At the DFT (r2SCAN) level, Ba2MnSO6 (Fm-3m) shows a net magnetic moment of 0.0 μB per atom.
At the vdW-DF2 level, dicobalt germanide (Pnma) ((010) plane strained biaxially by +1%) shows a net magnetic moment of 0.3 μB per atom.